DFT results

Calculations on Cs2PuO2Br4 in P2_1/c with r2SCAN+rVV10 yield an atomic volume of 32.5 A^3/atom.

With r2SCAN, we obtain for VWPt14 in P4/mmm an atomic volume of 15.2 A^3/atom.

With r2SCAN, we obtain for Ti3Ru4Ga in Pmmm an atomic volume of 14.2 A^3/atom.

Calculations on SrMn6Ge6 in Cmmm with r2SCAN yield an atomic volume of 16.9 A^3/atom.